Relaxed structures from a DFT study of Sc on Ga's site next to interstitial N in GaN (P63mc)

They can include metastable forms and reference structures, such as a clean host or a free molecule. Learned potentials proposed many of the starting structures, and made any amorphous part.

A periodic cell (Ga77N79Sc, charge -1), relaxed in HSE06:
157
Lattice="11.1438 -2.7574 5.1846 -1.592 -8.2721 10.3692 6.3679 -5.5148 -10.3692" pbc="T T T"
N 7.901 -6.426 -8.407
Ga 6.334 -7.351 -7.768
N 12.718 -7.337 -5.902
N 9.522 -7.367 -5.775
N 6.362 -7.349 -5.819
N 4.775 -4.594 -5.834
Ga 6.377 -9.182 -5.178
Ga 9.543 -9.198 -5.157
Ga 4.773 -6.43 -5.194
Ga 7.949 -6.43 -5.168
Ga 11.151 -6.439 -5.225
N 12.724 -9.192 -3.259
N 6.369 -3.71 -3.251
N 6.37 -9.188 -3.225
N 9.551 -9.204 -3.21
N 15.901 -9.184 -3.228
N 4.771 -6.446 -3.246
N 7.96 -6.446 -3.228
N 11.142 -6.436 -3.248
N 3.17 -3.669 -3.246
Ga 4.776 -10.107 -2.592
Ga 7.958 -10.11 -2.584
Ga 11.151 -10.121 -2.596
Ga 14.309 -10.105 -2.609
Ga 9.56 -7.357 -2.598
Ga 12.728 -7.359 -2.613
Ga 6.366 -7.346 -2.589
Ga 15.904 -7.346 -2.603
Ga 4.75 -4.608 -2.616
Ga 7.988 -4.605 -2.588
N 14.332 -10.098 -0.652
N 12.745 -7.366 -0.652
N 4.645 -4.663 -0.693
N 8.127 -4.699 -0.679
N 6.345 -12.854 -0.627
N 4.769 -10.102 -0.637
N 7.943 -10.082 -0.634
N 11.156 -10.139 -0.638
N 3.161 -7.38 -0.642
N 9.59 -7.397 -0.644
N 6.364 -7.339 -0.633
N 11.205 -4.612 -0.647
N 3.045 -1.822 -0.645
Ga 11.145 -11.981 0.01
Ga 4.753 -11.936 0.001
Ga 7.919 -11.899 0.01
Ga 14.351 -11.923 -0.002
Ga 6.353 -9.171 0.003
Ga 9.57 -9.214 -0.004
Ga 12.736 -9.198 -0.006
Ga 4.738 -6.453 -0.007
Ga 8.01 -6.473 -0.005
Ga 11.16 -6.443 -0.01
Ga 14.325 -6.437 -0.01
Ga 3.159 -3.656 0.004
Sc 6.373 -3.741 0.013
Ga 1.494 -0.909 0.009
N 9.562 -9.2 1.95
N 11.148 -6.436 1.948
N 9.559 -3.679 1.945
N 11.135 -11.96 1.962
N 4.762 -11.94 1.956
N 7.929 -11.914 1.959
N 14.331 -11.944 1.951
N 3.18 -9.196 1.954
N 6.357 -9.177 1.956
N 12.737 -9.191 1.951
N 7.978 -6.455 1.953
N 1.603 -6.431 1.952
N 4.76 -6.441 1.951
N 3.172 -3.667 1.966
N 9.37 -14.616 2.097
N 6.374 -3.765 2.11
Ga 6.306 -1.82 2.308
Ga 6.354 -12.861 2.593
Ga 12.738 -12.878 2.586
Ga 9.517 -12.816 2.649
Ga 4.773 -10.105 2.594
Ga 7.955 -10.088 2.585
Ga 11.151 -10.119 2.59
Ga 14.326 -10.113 2.592
Ga 3.185 -7.36 2.596
Ga 9.562 -7.363 2.59
Ga 12.734 -7.352 2.597
Ga 6.366 -7.334 2.581
Ga 1.589 -4.595 2.595
Ga 4.755 -4.607 2.632
Ga 7.981 -4.617 2.627
Ga 11.143 -4.596 2.582
Ga 3.104 -1.842 2.656
N 14.319 -15.623 4.546
N 6.374 -12.869 4.544
N 12.728 -12.871 4.54
N 1.617 -10.117 4.542
N 7.976 -10.105 4.53
N 11.15 -10.111 4.542
N 9.546 -7.358 4.543
N 6.372 -7.338 4.532
N 12.706 -7.349 4.549
N 11.088 -4.599 4.537
N 9.548 -12.839 4.586
N 4.791 -10.112 4.55
N 3.204 -7.364 4.553
N 1.591 -4.598 4.553
N 4.747 -4.61 4.58
N 7.96 -4.606 4.575
Ga 12.694 -14.721 5.143
Ga 6.396 -9.176 5.149
Ga 6.353 -3.646 5.121
Ga 4.778 -11.962 5.173
Ga 14.311 -11.962 5.184
Ga 7.956 -11.936 5.192
Ga 11.15 -11.944 5.192
Ga 3.197 -9.198 5.191
Ga 9.564 -9.191 5.179
Ga 12.735 -9.185 5.181
Ga 1.628 -6.433 5.194
Ga 4.785 -6.44 5.199
Ga 7.962 -6.435 5.191
Ga 11.126 -6.432 5.185
Ga 9.523 -3.669 5.19
N 12.725 -14.707 7.118
N 7.973 -11.941 7.133
N 11.156 -11.945 7.143
N 6.435 -9.174 7.077
N 9.585 -9.185 7.127
N 1.603 -6.436 7.147
N 7.969 -6.433 7.142
N 11.14 -6.429 7.141
N 3.197 -9.204 7.157
N 4.781 -6.452 7.152
Ga 4.843 -10.11 7.678
Ga 9.562 -12.875 7.768
Ga 12.737 -12.878 7.771
Ga 1.584 -10.109 7.786
Ga 8 -10.108 7.771
Ga 11.164 -10.11 7.778
Ga 0.009 -7.353 7.787
Ga 3.188 -7.362 7.795
Ga 6.383 -7.361 7.773
Ga 9.558 -7.354 7.779
N 5.304 -10.187 9.495
N 8.136 -10.121 9.712
N 11.211 -10.114 9.728
N 3.135 -7.299 9.739
N 6.403 -7.318 9.723
N 9.572 -7.345 9.735
Ga 8.017 -11.959 10.348
Ga 6.592 -9.139 10.346
Ga 11.175 -11.951 10.364
Ga 9.648 -9.183 10.379
N 4.328 -10.099 10.543
Ga 2.872 -9.043 10.514
N 11.147 -11.942 12.317
N 6.431 -9.174 12.29
N 9.577 -9.186 12.331
Ga 7.971 -10.115 12.96

A periodic cell (Ga77N79Sc, net moment 1 μB), relaxed in HSE06:
157
Lattice="11.1438 -2.7574 5.1846 -1.592 -8.2721 10.3692 6.3679 -5.5148 -10.3692" pbc="T T T"
N 8.027 -6.511 -8.411
Ga 6.376 -7.322 -7.778
N 9.549 -7.363 -5.819
N 12.7 -7.357 -5.827
N 6.366 -7.337 -5.825
N 4.755 -4.599 -5.802
Ga 6.379 -9.178 -5.198
Ga 7.962 -6.456 -5.157
Ga 4.772 -6.439 -5.173
Ga 11.13 -6.437 -5.179
N 6.396 -9.172 -3.252
N 6.367 -3.674 -3.255
N 9.552 -9.192 -3.223
N 12.726 -9.189 -3.229
N 15.914 -9.159 -3.227
N 4.775 -6.434 -3.226
N 7.95 -6.432 -3.217
N 11.093 -6.427 -3.228
N 3.182 -3.678 -3.226
Ga 7.962 -10.114 -2.587
Ga 11.141 -10.115 -2.589
Ga 14.32 -10.109 -2.596
Ga 4.788 -10.043 -2.635
Ga 9.529 -7.357 -2.578
Ga 12.658 -7.353 -2.582
Ga 6.365 -7.347 -2.58
Ga 4.78 -4.593 -2.599
Ga 7.955 -4.589 -2.599
Ga 15.713 -7.36 -2.537
N 6.521 -12.955 -0.742
N 4.774 -9.916 -0.713
N 7.957 -10.119 -0.627
N 11.145 -10.108 -0.635
N 14.325 -10.1 -0.644
N 9.549 -7.356 -0.628
N 3.16 -7.303 -0.641
N 6.385 -7.323 -0.631
N 12.722 -7.349 -0.63
N 4.79 -4.597 -0.647
N 7.966 -4.587 -0.647
N 11.143 -4.6 -0.645
N 3.214 -1.867 -0.641
Sc 4.763 -11.91 -0.22
Ga 7.991 -11.978 0.004
Ga 11.169 -11.947 0
Ga 14.329 -11.938 -0.014
Ga 6.379 -9.159 0
Ga 9.549 -9.197 0.007
Ga 12.731 -9.186 0.004
Ga 3.169 -9.138 -0.003
Ga 4.777 -6.429 -0.005
Ga 7.968 -6.418 0.003
Ga 11.134 -6.432 0.011
Ga 14.307 -6.423 0.016
Ga 3.198 -3.69 -0.007
Ga 6.375 -3.676 -0.003
Ga 1.632 -0.928 -0.006
N 5.432 -12.143 1.656
N 4.211 -11.644 1.846
N 14.33 -11.924 1.93
N 3.1 -9.08 1.949
N 3.206 -3.711 1.947
N 9.553 -3.697 1.933
N 9.576 -14.719 1.952
N 8.105 -11.969 1.964
N 11.203 -11.939 1.953
N 6.349 -9.201 1.963
N 9.544 -9.194 1.96
N 12.73 -9.178 1.954
N 1.555 -6.39 1.954
N 4.78 -6.436 1.952
N 7.962 -6.439 1.956
N 11.138 -6.431 1.961
N 6.381 -3.683 1.951
Ga 9.655 -12.883 2.602
Ga 12.771 -12.866 2.593
Ga 7.957 -10.135 2.592
Ga 11.145 -10.105 2.593
Ga 14.319 -10.093 2.595
Ga 4.679 -9.92 2.633
Ga 6.374 -7.35 2.593
Ga 9.551 -7.357 2.596
Ga 3.148 -7.277 2.594
Ga 12.73 -7.345 2.597
Ga 1.582 -4.563 2.586
Ga 4.796 -4.607 2.593
Ga 7.965 -4.604 2.596
Ga 11.147 -4.591 2.594
Ga 3.236 -1.897 2.595
Ga 6.382 -1.848 2.593
Ga 6.666 -13.021 2.702
N 14.18 -15.703 4.477
N 1.593 -10.108 4.538
N 7.958 -10.114 4.549
N 11.138 -10.104 4.547
N 6.364 -7.362 4.547
N 9.552 -7.35 4.55
N 3.183 -7.341 4.544
N 12.728 -7.332 4.548
N 1.596 -4.581 4.535
N 4.777 -4.6 4.547
N 7.943 -4.622 4.55
N 6.4 -12.883 4.592
N 9.567 -12.871 4.558
N 12.742 -12.863 4.55
N 4.768 -10.096 4.552
N 11.147 -4.578 4.553
Ga 12.697 -14.711 5.186
Ga 4.775 -11.949 5.156
Ga 7.988 -11.938 5.213
Ga 11.152 -11.94 5.191
Ga 3.166 -9.177 5.194
Ga 6.372 -9.193 5.19
Ga 9.549 -9.186 5.185
Ga 12.717 -9.163 5.185
Ga 1.597 -6.417 5.173
Ga 4.778 -6.434 5.186
Ga 7.955 -6.445 5.186
Ga 11.139 -6.416 5.186
Ga 3.189 -3.682 5.192
Ga 6.364 -3.676 5.183
Ga 9.526 -3.688 5.178
N 12.603 -14.684 7.139
N 11.117 -11.925 7.143
N 3.182 -9.188 7.138
N 6.368 -9.19 7.14
N 9.541 -9.175 7.14
N 1.62 -6.421 7.112
N 4.783 -6.433 7.135
N 7.961 -6.428 7.14
N 11.131 -6.404 7.141
N 7.957 -11.934 7.154
Ga 0.058 -7.384 7.729
Ga 9.54 -12.864 7.778
Ga 12.703 -12.845 7.769
Ga 1.596 -10.114 7.781
Ga 4.775 -10.112 7.768
Ga 7.961 -10.097 7.789
Ga 11.127 -10.09 7.783
Ga 6.37 -7.35 7.772
Ga 3.195 -7.35 7.78
Ga 9.553 -7.341 7.781
N 4.787 -10.116 9.719
N 7.971 -10.101 9.743
N 11.141 -10.101 9.741
N 3.232 -7.357 9.727
N 6.384 -7.35 9.719
N 9.56 -7.347 9.739
Ga 11.14 -11.953 10.353
Ga 7.964 -11.949 10.357
Ga 3.199 -9.195 10.362
Ga 6.367 -9.184 10.355
Ga 9.555 -9.181 10.396
N 11.149 -11.975 12.293
N 6.361 -9.181 12.301
N 9.557 -9.184 12.38
Ga 7.919 -10.138 12.925

A periodic cell (Ga77N79Sc, charge +2, net moment 1 μB), relaxed in HSE06:
157
Lattice="11.1438 -2.7574 5.1846 -1.592 -8.2721 10.3692 6.3679 -5.5148 -10.3692" pbc="T T T"
N 8.016 -6.54 -8.415
Ga 6.376 -7.368 -7.77
N 9.543 -7.363 -5.825
N 12.692 -7.358 -5.827
N 6.364 -7.346 -5.826
N 4.762 -4.603 -5.825
Ga 6.384 -9.188 -5.197
Ga 4.776 -6.465 -5.158
Ga 7.958 -6.464 -5.162
Ga 11.121 -6.434 -5.189
N 6.4 -9.166 -3.25
N 6.365 -3.681 -3.269
N 9.555 -9.19 -3.228
N 12.736 -9.189 -3.233
N 15.902 -9.228 -3.241
N 4.774 -6.438 -3.226
N 7.959 -6.427 -3.229
N 11.112 -6.424 -3.239
N 3.187 -3.688 -3.228
Ga 4.781 -9.981 -2.651
Ga 14.285 -10.175 -2.596
Ga 7.97 -10.107 -2.591
Ga 11.14 -10.115 -2.591
Ga 9.538 -7.356 -2.586
Ga 12.654 -7.354 -2.592
Ga 6.376 -7.334 -2.584
Ga 4.782 -4.599 -2.596
Ga 7.956 -4.589 -2.6
Ga 15.538 -7.566 -2.467
N 6.526 -12.96 -0.693
Sc 4.76 -11.96 -0.658
N 4.774 -9.932 -0.691
N 7.962 -4.588 -0.654
N 7.959 -10.116 -0.633
N 11.147 -10.108 -0.64
N 14.326 -10.104 -0.648
N 9.554 -7.355 -0.637
N 3.161 -7.305 -0.639
N 6.387 -7.321 -0.639
N 12.736 -7.35 -0.645
N 4.792 -4.601 -0.65
N 11.145 -4.603 -0.646
N 3.214 -1.876 -0.642
Ga 8.018 -11.96 -0.015
Ga 11.168 -11.943 -0.002
Ga 14.32 -11.944 -0.012
Ga 9.556 -9.191 0.002
Ga 12.729 -9.188 0.001
Ga 6.39 -9.145 -0.013
Ga 4.779 -6.429 -0.006
Ga 7.974 -6.417 -0.006
Ga 11.138 -6.436 0.005
Ga 14.301 -6.416 0.026
Ga 3.198 -3.703 -0.008
Ga 6.373 -3.68 -0.003
Ga 9.553 -3.691 -0.02
Ga 1.632 -0.97 -0.006
N 5.055 -12.462 1.63
N 4.463 -11.458 1.635
N 9.551 -14.711 1.95
N 8 -11.957 1.949
N 14.308 -11.918 1.934
N 6.382 -9.169 1.949
N 12.725 -9.18 1.949
N 7.975 -6.433 1.946
N 3.202 -3.725 1.944
N 9.55 -3.714 1.928
N 11.166 -11.939 1.952
N 9.543 -9.199 1.955
N 3.122 -9.087 1.955
N 1.548 -6.403 1.958
N 4.782 -6.44 1.951
N 11.143 -6.437 1.954
N 6.375 -3.68 1.952
Ga 9.616 -12.876 2.594
Ga 12.744 -12.861 2.593
Ga 7.964 -10.113 2.606
Ga 11.142 -10.103 2.595
Ga 14.309 -10.083 2.598
Ga 9.557 -7.36 2.594
Ga 12.729 -7.35 2.599
Ga 3.141 -7.263 2.594
Ga 6.395 -7.311 2.594
Ga 1.581 -4.578 2.589
Ga 4.793 -4.61 2.593
Ga 7.956 -4.61 2.593
Ga 11.145 -4.606 2.591
Ga 3.236 -1.923 2.594
Ga 6.355 -1.846 2.589
Ga 6.679 -13.088 2.691
Ga 4.737 -9.736 2.693
N 14.157 -15.72 4.475
N 9.552 -12.866 4.547
N 1.596 -10.111 4.544
N 11.137 -10.109 4.548
N 6.362 -7.369 4.544
N 9.551 -7.36 4.547
N 3.185 -7.346 4.543
N 12.727 -7.339 4.548
N 1.597 -4.588 4.539
N 4.775 -4.603 4.545
N 7.935 -4.635 4.546
N 6.382 -12.88 4.551
N 12.74 -12.865 4.554
N 4.768 -10.096 4.552
N 7.956 -10.113 4.552
N 11.143 -4.588 4.551
Ga 12.681 -14.71 5.161
Ga 4.779 -11.948 5.156
Ga 7.981 -11.934 5.211
Ga 11.143 -11.94 5.191
Ga 14.305 -11.887 5.18
Ga 3.158 -9.172 5.209
Ga 6.386 -9.19 5.212
Ga 9.553 -9.191 5.193
Ga 12.712 -9.168 5.187
Ga 7.956 -6.46 5.185
Ga 1.602 -6.419 5.174
Ga 4.779 -6.434 5.185
Ga 11.136 -6.434 5.187
Ga 3.19 -3.685 5.19
Ga 6.36 -3.683 5.176
Ga 9.518 -3.716 5.161
N 12.687 -14.691 7.129
N 7.957 -11.939 7.15
N 11.133 -11.941 7.147
N 3.183 -9.191 7.144
N 9.543 -9.194 7.149
N 7.959 -6.467 7.14
N 1.63 -6.422 7.12
N 4.789 -6.434 7.134
N 11.126 -6.43 7.144
N 6.368 -9.204 7.151
Ga 0.113 -7.419 7.717
Ga 9.544 -12.865 7.777
Ga 12.721 -12.839 7.785
Ga 1.606 -10.132 7.784
Ga 4.773 -10.122 7.771
Ga 7.964 -10.106 7.803
Ga 11.126 -10.103 7.796
Ga 3.212 -7.353 7.781
Ga 6.362 -7.367 7.777
Ga 9.553 -7.369 7.796
N 4.781 -10.121 9.718
N 3.231 -7.36 9.73
N 6.378 -7.352 9.722
N 7.973 -10.103 9.769
N 11.136 -10.104 9.769
N 9.557 -7.362 9.768
Ga 6.354 -9.186 10.349
Ga 11.137 -11.961 10.356
Ga 3.195 -9.201 10.36
Ga 9.553 -9.19 10.426
N 11.154 -11.988 12.303
N 6.334 -9.175 12.297
N 9.554 -9.191 12.5
Ga 7.847 -10.176 12.889

A periodic cell (Ga77N79Sc, charge +1, net moment 2 μB), relaxed in HSE06:
157
Lattice="11.1438 -2.7574 5.1846 -1.592 -8.2721 10.3692 6.3679 -5.5148 -10.3692" pbc="T T T"
N 8.019 -6.527 -8.427
Ga 6.369 -7.34 -7.779
N 9.542 -7.363 -5.83
N 12.694 -7.362 -5.833
N 6.36 -7.342 -5.831
N 4.742 -4.606 -5.802
Ga 6.379 -9.182 -5.2
Ga 4.767 -6.452 -5.169
Ga 7.954 -6.451 -5.177
Ga 11.121 -6.438 -5.188
N 6.393 -9.174 -3.252
N 6.364 -3.68 -3.268
N 9.551 -9.193 -3.231
N 12.725 -9.192 -3.234
N 15.904 -9.182 -3.232
N 4.772 -6.442 -3.228
N 7.949 -6.429 -3.236
N 11.093 -6.428 -3.239
N 3.18 -3.688 -3.227
Ga 7.965 -10.113 -2.596
Ga 11.138 -10.118 -2.595
Ga 14.305 -10.132 -2.596
Ga 4.783 -10.02 -2.637
Ga 9.526 -7.358 -2.59
Ga 12.647 -7.358 -2.59
Ga 6.368 -7.344 -2.588
Ga 4.779 -4.6 -2.604
Ga 7.951 -4.591 -2.604
Ga 15.642 -7.431 -2.513
N 6.562 -12.981 -0.748
N 4.769 -9.952 -0.687
N 4.792 -4.607 -0.653
N 7.963 -4.593 -0.654
N 11.138 -4.605 -0.651
N 7.956 -10.123 -0.636
N 11.143 -10.112 -0.641
N 14.321 -10.107 -0.646
N 9.545 -7.36 -0.639
N 12.719 -7.353 -0.639
N 3.16 -7.313 -0.642
N 6.383 -7.334 -0.639
N 3.22 -1.883 -0.647
Sc 4.814 -11.972 -0.473
Ga 8.025 -11.973 -0.017
Ga 11.175 -11.948 -0.003
Ga 14.326 -11.944 -0.013
Ga 6.381 -9.163 -0.005
Ga 9.551 -9.197 -0.001
Ga 12.727 -9.19 -0.001
Ga 4.778 -6.436 -0.01
Ga 7.966 -6.424 -0.005
Ga 11.129 -6.437 0.003
Ga 14.296 -6.426 0.02
Ga 3.199 -3.706 -0.011
Ga 6.373 -3.684 -0.007
Ga 9.551 -3.687 -0.017
Ga 1.639 -0.966 -0.018
N 5.289 -12.249 1.576
N 9.564 -14.719 1.945
N 8.073 -11.962 1.944
N 11.189 -11.942 1.95
N 14.321 -11.928 1.935
N 12.726 -9.183 1.95
N 3.111 -9.103 1.947
N 4.78 -6.446 1.948
N 7.964 -6.441 1.949
N 3.203 -3.722 1.941
N 6.376 -3.688 1.948
N 9.549 -3.705 1.933
N 6.36 -9.199 1.957
N 9.543 -9.197 1.953
N 1.552 -6.403 1.953
N 11.136 -6.437 1.954
N 4.29 -11.672 2.057
Ga 6.679 -13.049 2.65
Ga 9.642 -12.884 2.594
Ga 12.758 -12.868 2.592
Ga 7.964 -10.126 2.596
Ga 11.142 -10.107 2.591
Ga 14.312 -10.092 2.594
Ga 9.552 -7.361 2.593
Ga 12.726 -7.351 2.595
Ga 3.144 -7.282 2.588
Ga 6.382 -7.34 2.592
Ga 1.579 -4.573 2.583
Ga 4.792 -4.615 2.59
Ga 7.958 -4.611 2.593
Ga 11.144 -4.602 2.588
Ga 3.235 -1.912 2.589
Ga 6.367 -1.853 2.586
Ga 4.708 -9.838 2.673
N 14.183 -15.697 4.495
N 6.38 -12.875 4.531
N 9.555 -12.871 4.547
N 12.734 -12.867 4.55
N 1.592 -10.114 4.537
N 7.955 -10.113 4.546
N 11.134 -10.109 4.545
N 6.365 -7.364 4.544
N 9.55 -7.356 4.546
N 3.183 -7.347 4.537
N 12.725 -7.341 4.546
N 1.594 -4.585 4.532
N 4.773 -4.603 4.541
N 7.941 -4.624 4.546
N 11.144 -4.584 4.548
N 4.767 -10.083 4.569
Ga 4.765 -11.948 5.146
Ga 12.678 -14.711 5.175
Ga 7.973 -11.939 5.198
Ga 11.14 -11.941 5.189
Ga 14.303 -11.899 5.177
Ga 3.157 -9.175 5.203
Ga 6.379 -9.188 5.204
Ga 9.548 -9.19 5.187
Ga 12.712 -9.172 5.183
Ga 7.956 -6.45 5.185
Ga 1.601 -6.418 5.164
Ga 4.778 -6.437 5.181
Ga 11.135 -6.427 5.184
Ga 3.187 -3.684 5.185
Ga 6.359 -3.683 5.179
Ga 9.523 -3.701 5.176
N 12.614 -14.69 7.131
N 7.95 -11.938 7.141
N 11.118 -11.932 7.142
N 3.18 -9.193 7.141
N 6.37 -9.196 7.148
N 9.54 -9.185 7.143
N 1.632 -6.423 7.105
N 4.788 -6.436 7.13
N 7.961 -6.443 7.14
N 11.127 -6.416 7.14
Ga 0.1 -7.413 7.7
Ga 9.534 -12.868 7.771
Ga 12.7 -12.85 7.772
Ga 1.601 -10.13 7.778
Ga 4.775 -10.12 7.764
Ga 7.962 -10.105 7.793
Ga 11.123 -10.098 7.788
Ga 3.208 -7.355 7.775
Ga 6.369 -7.357 7.774
Ga 9.551 -7.354 7.788
N 4.787 -10.124 9.715
N 3.244 -7.365 9.722
N 6.385 -7.355 9.72
N 7.974 -10.106 9.756
N 11.137 -10.106 9.754
N 9.559 -7.359 9.754
Ga 11.135 -11.964 10.346
Ga 3.201 -9.204 10.355
Ga 6.363 -9.19 10.351
Ga 9.554 -9.189 10.414
N 11.15 -11.992 12.288
N 6.35 -9.184 12.301
N 9.562 -9.195 12.449
Ga 7.886 -10.157 12.913

A periodic cell (Ga77N79Sc, net moment 1 μB), relaxed in HSE06:
157
Lattice="11.1438 -2.7574 5.1846 -1.592 -8.2721 10.3692 6.3679 -5.5148 -10.3692" pbc="T T T"
N 8.027 -6.516 -8.413
Ga 6.376 -7.327 -7.779
N 9.549 -7.367 -5.821
N 12.7 -7.362 -5.829
N 6.366 -7.341 -5.827
N 4.755 -4.604 -5.804
Ga 6.379 -9.183 -5.199
Ga 7.961 -6.461 -5.159
Ga 4.771 -6.444 -5.175
Ga 11.129 -6.442 -5.18
N 6.395 -9.177 -3.254
N 6.367 -3.679 -3.256
N 9.552 -9.197 -3.225
N 12.725 -9.193 -3.231
N 15.913 -9.164 -3.229
N 4.775 -6.439 -3.227
N 7.95 -6.436 -3.219
N 11.093 -6.431 -3.23
N 3.182 -3.682 -3.227
Ga 7.962 -10.119 -2.588
Ga 11.14 -10.12 -2.59
Ga 14.319 -10.113 -2.597
Ga 4.787 -10.048 -2.636
Ga 6.365 -7.352 -2.582
Ga 9.529 -7.362 -2.58
Ga 12.657 -7.358 -2.584
Ga 4.78 -4.598 -2.601
Ga 7.955 -4.593 -2.6
Ga 15.713 -7.365 -2.538
N 6.52 -12.959 -0.743
N 4.774 -9.921 -0.715
N 7.957 -10.124 -0.629
N 11.145 -10.113 -0.637
N 14.325 -10.104 -0.646
N 9.549 -7.361 -0.63
N 12.722 -7.354 -0.632
N 3.16 -7.308 -0.643
N 6.385 -7.328 -0.633
N 4.79 -4.602 -0.648
N 7.965 -4.592 -0.649
N 11.142 -4.604 -0.646
N 3.214 -1.871 -0.643
Sc 4.763 -11.915 -0.221
Ga 7.99 -11.983 0.002
Ga 11.168 -11.952 -0.001
Ga 14.329 -11.943 -0.016
Ga 6.378 -9.164 -0.001
Ga 9.549 -9.202 0.005
Ga 12.731 -9.191 0.002
Ga 3.168 -9.143 -0.005
Ga 4.777 -6.434 -0.007
Ga 7.968 -6.423 0.001
Ga 11.134 -6.436 0.009
Ga 14.307 -6.428 0.014
Ga 3.198 -3.694 -0.008
Ga 6.375 -3.681 -0.005
Ga 9.555 -3.682 -0.014
Ga 1.632 -0.933 -0.008
N 5.432 -12.147 1.655
N 4.211 -11.649 1.844
N 14.329 -11.928 1.928
N 3.099 -9.084 1.947
N 3.206 -3.716 1.945
N 6.381 -3.688 1.95
N 9.553 -3.702 1.931
N 9.576 -14.724 1.95
N 8.104 -11.974 1.962
N 11.202 -11.944 1.951
N 6.349 -9.206 1.962
N 9.544 -9.198 1.959
N 12.729 -9.183 1.952
N 1.555 -6.395 1.952
N 4.78 -6.441 1.951
N 7.961 -6.443 1.955
N 11.138 -6.436 1.96
Ga 9.655 -12.888 2.6
Ga 12.771 -12.871 2.592
Ga 7.957 -10.14 2.591
Ga 11.145 -10.11 2.591
Ga 14.318 -10.098 2.593
Ga 4.678 -9.924 2.632
Ga 6.374 -7.355 2.592
Ga 9.551 -7.361 2.594
Ga 3.147 -7.281 2.592
Ga 12.73 -7.349 2.595
Ga 1.581 -4.568 2.584
Ga 4.795 -4.612 2.592
Ga 7.965 -4.609 2.595
Ga 11.147 -4.596 2.592
Ga 3.236 -1.902 2.594
Ga 6.382 -1.852 2.591
Ga 6.666 -13.026 2.7
N 14.18 -15.708 4.476
N 12.742 -12.868 4.549
N 1.592 -10.113 4.536
N 7.957 -10.118 4.547
N 11.138 -10.109 4.546
N 6.364 -7.367 4.545
N 9.552 -7.355 4.548
N 3.183 -7.346 4.542
N 12.727 -7.337 4.546
N 1.596 -4.586 4.534
N 4.776 -4.605 4.545
N 7.943 -4.627 4.548
N 6.4 -12.888 4.591
N 9.567 -12.875 4.556
N 4.768 -10.101 4.55
N 11.146 -4.583 4.551
Ga 12.697 -14.716 5.185
Ga 4.775 -11.954 5.154
Ga 7.988 -11.943 5.211
Ga 11.151 -11.945 5.189
Ga 3.166 -9.182 5.192
Ga 6.372 -9.198 5.189
Ga 9.548 -9.191 5.183
Ga 12.716 -9.168 5.183
Ga 7.954 -6.45 5.185
Ga 1.597 -6.422 5.171
Ga 4.778 -6.439 5.184
Ga 11.138 -6.42 5.184
Ga 3.189 -3.687 5.191
Ga 6.364 -3.681 5.182
Ga 9.525 -3.693 5.176
N 12.602 -14.689 7.137
N 11.117 -11.929 7.141
N 3.182 -9.192 7.137
N 6.368 -9.194 7.139
N 9.541 -9.18 7.138
N 1.619 -6.426 7.11
N 4.783 -6.438 7.133
N 7.961 -6.433 7.138
N 11.131 -6.409 7.139
N 7.957 -11.939 7.153
Ga 0.058 -7.389 7.727
Ga 9.54 -12.869 7.776
Ga 12.703 -12.85 7.767
Ga 1.595 -10.118 7.78
Ga 4.775 -10.117 7.766
Ga 7.961 -10.102 7.787
Ga 11.127 -10.095 7.782
Ga 3.195 -7.354 7.779
Ga 6.37 -7.355 7.771
Ga 9.553 -7.346 7.779
N 4.787 -10.12 9.717
N 7.971 -10.106 9.742
N 11.141 -10.106 9.74
N 3.232 -7.362 9.726
N 6.384 -7.354 9.717
N 9.56 -7.352 9.738
Ga 11.14 -11.958 10.351
Ga 3.198 -9.199 10.361
Ga 6.367 -9.189 10.354
Ga 9.554 -9.186 10.395
N 11.148 -11.979 12.291
N 6.361 -9.186 12.299
N 9.557 -9.189 12.378
Ga 7.919 -10.143 12.923
